Simulation summary

crystal & system & method & remark & Mo 3d5/2 binding energy (referenced to the Fermi level, calibrated to one measured line) [eV] & ΔE$_B$(Mo 3d5/2) relative to the substrate line [eV] \\
\hline
Mo(110), with half a layer of O in threefold hollows (2×1) & surface Mo atom (bonded to H, O and 10 Mo, and to Cl of the adsorbate; 1.1 Å below the adsorbate-free surface's top heavy atom) beside reacted HCl (split into Cl (on Mo) and H (on Mo)), coverage 0.89 per nm² & PBEsol ΔSCF on r²SCAN+rVV10 geometries & other products may be lower & 228.22 & 0.33 \\